Calculated properties

When the (100) surface plane of Ni₂HfSi₂ [I4/mmm, tetragonal] (7.4 Å film) is calculated with PBEsol, the work function φ is 4.8 eV. We ran AM05 on a (10-10) film of ruthenium (about 12 Å thick) and found that its work function φ is 4.8 eV. When the (001) surface plane of platinum diarsenide [C2/m, monoclinic] (11.0 Å film) is calculated with optB88-vdW, the work function φ is 4.6 eV. When the (001) surface plane of Au₂Pd [I4/mmm, tetragonal] (18.1 Å film) is calculated with PBE, the work function φ is 5.2 eV.